Q: What does r²SCAN on HSE06 geometries give for C at an interstitial site complexed with O at an interstitial site in Si (charge +1, spin 1/2, about Cs symmetry, nucleus: C with 3 Si at 1.79 to 1.82 Å, part of the defect and with the most spin) (remark: sensitive to the k-mesh)?
A: The spin density integrated over the atom's Voronoi cell is 0.509 electrons.